{"formula": "2H-AlN", "case": "C substituting for N neighboring Ti substituting for Al (CN–TiAl), charge -1, spin 1/2, about Cs symmetry, nucleus: Al with 1 C at 1.89 Å and 3 N at 1.90 to 1.91 Å, 3.14 Å from the atom with the most spin, mean of 2 alike", "xc": "DD-PBE0 on HSE06 geometries", "remark": "the isotropic part lacks core polarization", "²⁷Al isotropic hyperfine coupling constant [MHz]": 6.79, "axial part b of the aluminum-27 hyperfine interaction (A∥ = A_iso + 2b) [MHz]": 1.02}
{"formula": "α-Al2O3", "sg": "No. 167", "case": "Hf substituting for Al neighboring N substituting for O (HfAl–NO), charge -1, spin 1/2, about C1 symmetry, nucleus: Al with 6 O at 1.81 to 1.99 Å, 3.58 Å from the atom with the most spin", "xc": "HSE06", "remark": "the isotropic part lacks core polarization", "²⁷Al isotropic hyperfine coupling constant [MHz]": 18.8, "axial part b of the aluminum-27 hyperfine interaction (A∥ = A_iso + 2b) [MHz]": 0.79}